Simulation summary

The etch step (*Ge)2SiCl2 + HCl(g) → (*Ge)SiCl3 + *GeH (HCl breaking the Si-Ge back bond; once the site has reacted with 1 HCl) on Cl-terminated Si0.5Ge0.5(100)-(2×1) with one Cl per dimer atom (Si site with initial bond lengths Si-Cl 2.05, 2.07 Å and Si-Ge 2.40, 2.41 Å, breaking the 2.41 Å bond, 1.22 nm² cell) was studied in transition-state theory on rev-vdW-DF2//r²SCAN+rVV10 (remark: r2SCAN+rVV10 missed its lab check on barriers; includes the strain of a crowded layer; one random arrangement of the alloy), where its log10 of the rate of crossing the barrier in s⁻¹ (from the gas at 1 Torr, per free site, 25 °C) equals -17.3, its log10 of the rate of crossing the barrier in s⁻¹ (from the gas at 1 Torr, per free site, 250 °C) equals -8.9, its log10 of the rate of crossing the barrier in s⁻¹ (from the gas at 1 Torr, per free site, 600 °C) equals -4.2, its log10 of the rate constant of crossing the barrier in s⁻¹ (from the adsorbed state, 25 °C) equals -11.4 and its log10 of the rate constant of crossing the barrier in s⁻¹ (from the adsorbed state, 250 °C) equals -2.1.

Within transition-state theory on HSE06-D3(BJ)//r²SCAN+rVV10, the etch step (*O)3SiF + HF(g) → (*O)2SiF2 + *OH (HF breaking the Si-O back bond) on α-cristobalite SiO2(101) with 4.9 single Si-OH groups per nm² (surface area of 1.63 nm² per cell) (remark: r2SCAN+rVV10 missed its lab check on barriers) is found to have a log10 of the rate of crossing the barrier in s⁻¹ (from the gas at 1 Torr, per free site, 25 °C) of -13.8, a log10 of the rate of crossing the barrier in s⁻¹ (from the gas at 1 Torr, per free site, 250 °C) of -6.9, a log10 of the rate of crossing the barrier in s⁻¹ (from the gas at 1 Torr, per free site, 600 °C) of -3.1, a log10 of the rate constant of crossing the barrier in s⁻¹ (from the adsorbed state, 25 °C) of -13.7, a log10 of the rate constant of crossing the barrier in s⁻¹ (from the adsorbed state, 250 °C) of -2.6 and a log10 of the rate constant of crossing the barrier in s⁻¹ (from the adsorbed state, 600 °C) of 3.3.

The ligand transfer F* + SiCl4 → Cl* + SiFCl3, which hands Cl to a top Al atom (originally bonded to 4 F and 2 O) on amorphous AlOF (1.39 nm² cell) was studied in transition-state theory on rev-vdW-DF2//r²SCAN+rVV10 (remark: r2SCAN+rVV10 missed its lab check on barriers; a lower path may exist; one site of one small amorphous model; the starting site has a lower form), where its log10 of the rate of crossing the barrier in s⁻¹ (from the gas at 1 Torr, per free site, 150 °C) equals -9.5, its log10 of the rate of crossing the barrier in s⁻¹ (from the gas at 1 Torr, per free site, 250 °C) equals -7.6, its log10 of the rate of crossing the barrier in s⁻¹ (from the gas at 1 Torr, per free site, 350 °C) equals -6.2, its log10 of the rate constant of crossing the barrier in s⁻¹ (from the adsorbed state, 150 °C) equals -2.8, its log10 of the rate constant of crossing the barrier in s⁻¹ (from the adsorbed state, 250 °C) equals -0.1 and its log10 of the rate constant of crossing the barrier in s⁻¹ (from the adsorbed state, 350 °C) equals 1.8.

The reaction PH3(g) → PH2* + H* (dissociative adsorption) at the two atoms of the upper terrace's last dimer (bare Si and bare Si) on otherwise H-covered Si(001)-(2×1) with SB steps (rebonded) (A = 4.73 nm² per surface cell) was studied in transition-state theory on r²SCAN+rVV10 (remark: this method missed its lab check on barriers), where its log10 of the rate of crossing the barrier in s⁻¹ (from the gas at 1 Torr, per free site, 400 °C) equals 4.7, its log10 of the rate of crossing the barrier in s⁻¹ (from the gas at 1 Torr, per free site, 600 °C) equals 4.2, its log10 of the rate of crossing the barrier in s⁻¹ (from the gas at 1 Torr, per free site, 800 °C) equals 3.9, its log10 of the rate of crossing the barrier in s⁻¹ (from the gas at 1 Torr, per free site, 1000 °C) equals 3.7, its log10 of the rate constant of crossing the barrier in s⁻¹ (from the adsorbed state, 400 °C) equals 9.0 and its log10 of the rate constant of crossing the barrier in s⁻¹ (from the adsorbed state, 600 °C) equals 9.9.